Computed values

the aqueous cleavage of the Si-O bond of Si(OSiH3)2F-OSiH3 (a cluster model of SiO2) by NH2OH (by its O), 3 further explicit waters, etchant at 1 mol/L, associative path / PBE0-D3(BJ)/SMD//B3LYP-D4 (remark: this method missed its lab check) / Gibbs energy of the reactant complex relative to the separated reactants (25 °C): 28.2 kJ/mol / Gibbs energy of the first transition state relative to the separated reactants (Si-O forms, 25 °C): 45.9 kJ/mol / Gibbs energy of the first intermediate relative to the separated reactants (adduct, 25 °C): 19.9 kJ/mol / Gibbs energy of the second intermediate relative to the separated reactants (adduct, 25 °C): 76.1 kJ/mol / Gibbs energy of the product complex relative to the separated reactants (25 °C): 27.7 kJ/mol
aqueous hydrolysis of the silicon model compound SiH(SiH3)2-SiH3 at the Si-Si bond, extra explicit H2O: 2, medium: pure water, mechanism: direct with no adduct / r2SCAN-D4/SMD//B3LYP-D4 (remark: this method missed its lab check) / Gibbs energy of the reactant complex relative to the separated reactants (25 °C): 23.2 kJ/mol / Gibbs energy of the transition state relative to the separated reactants (Si-O forms, Si-Si breaks and H transfer, 25 °C): 146.0 kJ/mol / Gibbs energy of the product complex relative to the separated reactants (25 °C): -24.2 kJ/mol
Si-H bond oxidation by HO2⁻ in water (Si cluster model Si(SiH3)3-H), 1 extra explicit H2O, 1 M etchant, multistep oxidation / ωB97M-V/C-PCM//B3LYP-D4 (remark: this method missed its lab check; with so few waters the separated reactants lie too high, so the etchant seems too reactive) / Gibbs energy of the reactant complex relative to the separated reactants (25 °C): 17.6 kJ/mol / Gibbs energy of the intermediate relative to the separated reactants (adduct, 25 °C): -4.7 kJ/mol / Gibbs energy of the product complex relative to the separated reactants (25 °C): -417.3 kJ/mol
aqueous cleavage of the Sb-O bond of Sb(OH)2-OSb(OH)2 (a cluster model of the native oxide of a III-V compound of Sb) by acid hydrolysis with H3O⁺, 1 M etchant, 3 more waters treated explicitly, associative channel / PBE0-D3(BJ)/SMD//B3LYP-D4 (remark: this method missed its lab check; probably too high, as the hydronium must stay beside the bond) / Gibbs energy of the reactant complex relative to the separated reactants (25 °C): 11.0 kJ/mol
the aqueous cleavage of the Si-Si bond of SiF3-SiH2OH (a cluster model of silicon) by OH⁻, 3 further explicit waters, etchant at 1 mol/L, associative path / r2SCAN-D4/SMD//B3LYP-D4 (remark: this method missed its lab check) / Gibbs energy of the reactant complex relative to the separated reactants (25 °C): -29.3 kJ/mol / Gibbs energy of the first transition state relative to the separated reactants (Si-O forms and H transfer, 25 °C): -17.1 kJ/mol / Gibbs energy of the first intermediate relative to the separated reactants (adduct, 25 °C): -78.7 kJ/mol / Gibbs energy of the second transition state relative to the separated reactants (Si-O forms, Si-Si breaks and H transfer, 25 °C): 22.2 kJ/mol / Gibbs energy of the second intermediate relative to the separated reactants (with the bond broken and a new group on the center, 25 °C): -18.6 kJ/mol / Gibbs energy of the third transition state relative to the separated reactants (3 H transfers, 25 °C): -15.2 kJ/mol
Si-O bond scission in Si(OH)3-OGa(OH)2(H2O) (Ga silicate cluster model) by aqueous F⁻, 1 M etchant, 3 more waters treated explicitly, associative channel / LC-ωPBE-D3(BJ)/SMD//B3LYP-D4 (remark: this method missed its lab check; includes the metal's uptake of water; the metal may hold too few waters; forms with a further bridge, which can be much lower, were left out) / Gibbs energy of the reactant complex relative to the separated reactants (25 °C): -8.2 kJ/mol / Gibbs energy of the intermediate relative to the separated reactants (adduct, 25 °C): 8.0 kJ/mol
splitting of the germanium model compound Ge(GeH3)(OH)2-GeH3 at the Ge-Ge bond by the HF2⁻ anion in water, etchant 1 mol dm⁻³, 1 additional explicit solvent water, associative mechanism / ωB97M-V/SMD//B3LYP-D4 (remark: this method missed its lab check; with so few waters the separated reactants lie too high, so the etchant seems too reactive) / Gibbs energy of the reactant complex relative to the separated reactants (25 °C): 17.5 kJ/mol / Gibbs energy of the first transition state relative to the separated reactants (Ge-F forms, 25 °C): 56.9 kJ/mol / Gibbs energy of the first intermediate relative to the separated reactants (adduct, 25 °C): 35.7 kJ/mol / Gibbs energy of the second transition state relative to the separated reactants (Ge-Ge breaks, 25 °C): 107.7 kJ/mol / Gibbs energy of the second intermediate relative to the separated reactants (with the bond broken and a new group on the center, 25 °C): 106.7 kJ/mol / Gibbs energy of the third transition state relative to the separated reactants (2 H transfers, 25 °C): 112.8 kJ/mol
aqueous oxidation of the Si-As bond of SiH2(OH)-AsH2 (a cluster model of arsenic-doped silicon) by H2SO5, stepwise oxidation by 1 molar preassociated etchant with 3 added explicit waters / ωB97M-V/C-PCM//B3LYP-D4 (remark: this method missed its lab check) / Gibbs energy of the reactant complex relative to the separated reactants (25 °C): 17.0 kJ/mol / Gibbs energy of the first transition state relative to the separated reactants (As-O forms and O-O breaks, 25 °C): 92.4 kJ/mol / Gibbs energy of the intermediate relative to the separated reactants (with the bond whole after the oxidant has split, 25 °C): -236.1 kJ/mol / Gibbs energy of the second transition state relative to the separated reactants (Si-O forms and Si-As breaks, 25 °C): -232.4 kJ/mol / Gibbs energy of the product complex relative to the separated reactants (25 °C): -377.9 kJ/mol
two-HF pathway for Si–N cleavage of the silicon nitride model cluster Si(NHSiH3)(OH)2-NHSiH3 in water, 3 extra explicit H2O, [preassociated etchant] = 1 M, associative mechanism / LC-ωPBE-D3(BJ)/SMD//B3LYP-D4 (remark: this method missed its lab check) / Gibbs energy of the reactant complex relative to the separated reactants (25 °C): 15.8 kJ/mol / Gibbs energy of the first transition state relative to the separated reactants (Si-F forms, 25 °C): 46.7 kJ/mol / Gibbs energy of the first intermediate relative to the separated reactants (adduct, 25 °C): -1.9 kJ/mol / Gibbs energy of the second intermediate relative to the separated reactants (adduct, 25 °C): -3.2 kJ/mol / Gibbs energy of the second transition state relative to the separated reactants (Si-N breaks, 25 °C): 6.6 kJ/mol / Gibbs energy of the product complex relative to the separated reactants (25 °C): -38.6 kJ/mol
the aqueous cleavage of the B-O bond of B(OH)F-OSi(OH)3 (a cluster model of borosilicate glass) by H3PO4 with H3O⁺, 3 further explicit waters, etchant at 1 mol/L, its parts already together, associative path / LC-ωPBE-D3(BJ)/SMD//B3LYP-D4 (remark: this method missed its lab check) / Gibbs energy of the reactant complex relative to the separated reactants (25 °C): 23.3 kJ/mol / Gibbs energy of the first transition state relative to the separated reactants (B-O forms, 25 °C): 43.1 kJ/mol / Gibbs energy of the intermediate relative to the separated reactants (adduct, 25 °C): 17.0 kJ/mol / Gibbs energy of the second transition state relative to the separated reactants (B-O breaks and H transfer, 25 °C): 54.7 kJ/mol / Gibbs energy of the product complex relative to the separated reactants (25 °C): 32.3 kJ/mol
the aqueous cleavage of the Sc-O bond of Sc(OH)2(H2O)-OSc(OH)2(H2O) (a cluster model of Sc2O3) by HF2⁻, 3 further explicit waters, etchant at 1 mol/L, a path on which the metal first binds the new group / r2SCAN-D4/SMD//B3LYP-D4 (remark: this method missed its lab check; includes the metal's uptake of water; the metal may hold too few waters; forms with a further bridge, which can be much lower, were left out) / Gibbs energy of the reactant complex relative to the separated reactants (25 °C): -79.6 kJ/mol / Gibbs energy of the first transition state relative to the separated reactants (Sc-F forms, 25 °C): -52.7 kJ/mol / Gibbs energy of the second transition state relative to the separated reactants (Sc-F forms, 25 °C): -87.1 kJ/mol / Gibbs energy of the third transition state relative to the separated reactants (Sc-O breaks, 25 °C): -95.9 kJ/mol
aqueous H2O2/F⁻ oxidation of the Ge-H bond of GeH3-H, one-step oxidation mechanism, with 3 additional explicit waters, etchant as a preformed complex at 1 M / PBE0-D3(BJ)/SMD//B3LYP-D4 (remark: this method missed its lab check) / Gibbs energy of the reactant complex relative to the separated reactants (25 °C): 17.3 kJ/mol / Gibbs energy of the transition state relative to the separated reactants (Ge-O forms, H-O forms, Ge-H breaks, O-O breaks and H transfer, 25 °C): 153.4 kJ/mol / Gibbs energy of the product complex relative to the separated reactants (25 °C): -335.2 kJ/mol
the aqueous cleavage of the Si-O bond of Si-OH at a corner of the cage Si4O6, whose other corners bear H (a cluster model of SiO2) by water, 3 further explicit waters, in pure water, associative path / ωB97M-V/SMD//B3LYP-D4 (remark: this method missed its lab check) / Gibbs energy of the reactant complex relative to the separated reactants (25 °C): 12.8 kJ/mol / Gibbs energy of the first transition state relative to the separated reactants (Si-O forms, 25 °C): 35.7 kJ/mol / Gibbs energy of the first intermediate relative to the separated reactants (adduct, 25 °C): 24.7 kJ/mol / Gibbs energy of the second intermediate relative to the separated reactants (adduct, 25 °C): 49.2 kJ/mol / Gibbs energy of the third intermediate relative to the separated reactants (adduct, 25 °C): 25.6 kJ/mol / Gibbs energy of the fourth transition state relative to the separated reactants (Si-O breaks, 25 °C): 33.2 kJ/mol
cleavage of the Zr–O bond by H3PO4 in water for the Zr(OH)3-OZr(OH)3 cluster model of ZrO2, microsolvated by 2 extra waters, 1 mol/L etchant, metal binds the entering ligand first / r2SCAN-D4/SMD//B3LYP-D4 (remark: this method missed its lab check; includes the metal's uptake of water; the metal may hold too few waters; forms with a further bridge, which can be much lower, were left out) / Gibbs energy of the reactant complex relative to the separated reactants (25 °C): -76.9 kJ/mol / Gibbs energy of the first transition state relative to the separated reactants (Zr-O forms, 25 °C): -69.3 kJ/mol / Gibbs energy of the first intermediate relative to the separated reactants (with the bond whole and a new group other than water on the metal, 25 °C): -105.3 kJ/mol / Gibbs energy of the second transition state relative to the separated reactants (H transfer, 25 °C): -94.4 kJ/mol / Gibbs energy of the second intermediate relative to the separated reactants (with the bond whole and a new group other than water on the metal, 25 °C): -112.4 kJ/mol / Gibbs energy of the third transition state relative to the separated reactants (Zr-O forms, 25 °C): -111.6 kJ/mol
the aqueous cleavage of the B-O bond of B(OH)2-OSi(OH)3 (a cluster model of borosilicate glass) by HF2⁻, 6 further explicit waters, etchant at 1 mol/L, associative path / LC-ωPBE-D3(BJ)/SMD//B3LYP-D4 (remark: this method missed its lab check) / Gibbs energy of the reactant complex relative to the separated reactants (25 °C): 4.6 kJ/mol / Gibbs energy of the first transition state relative to the separated reactants (B-F forms, 25 °C): 35.4 kJ/mol / Gibbs energy of the first intermediate relative to the separated reactants (adduct, 25 °C): 5.1 kJ/mol / Gibbs energy of the second intermediate relative to the separated reactants (adduct, 25 °C): 20.7 kJ/mol / Gibbs energy of the third transition state relative to the separated reactants (B-O breaks, 25 °C): 34.3 kJ/mol / Gibbs energy of the product complex relative to the separated reactants (25 °C): 15.4 kJ/mol
oxidation of the Ge-Si bond in the SiGe cluster model Ge(SiH3)(OH)F-SiH3 by aqueous peracetic acid, with 3 extra water molecules treated explicitly, 1 mol L⁻¹ etchant, oxidation via a multistep mechanism / ωB97M-V/SMD//B3LYP-D4 (remark: this method missed its lab check) / Gibbs energy of the reactant complex relative to the separated reactants (25 °C): 15.6 kJ/mol / Gibbs energy of the first transition state relative to the separated reactants (Si-O forms and 3 H transfers, 25 °C): 68.3 kJ/mol / Gibbs energy of the intermediate relative to the separated reactants (with the bond whole, 25 °C): 42.1 kJ/mol / Gibbs energy of the second transition state relative to the separated reactants (Ge-O forms, Ge-Si breaks, O-O breaks and 2 H transfers, 25 °C): 68.6 kJ/mol / Gibbs energy of the product complex relative to the separated reactants (25 °C): -448.9 kJ/mol